Computed values

Calculations on Cu2Ti(10-10) (P6/mmm) (film 3.6 angstroms in thickness) with HSE06 yield a work function φ of 4.7 eV. With mBEEF, we obtain for CoIr2Mn(100) (I-4m2) (film 7.3 angstroms in thickness) (remark: doubtful: it includes the strain energy of another functional's geometry) an E_surf of 2.3 J/m2.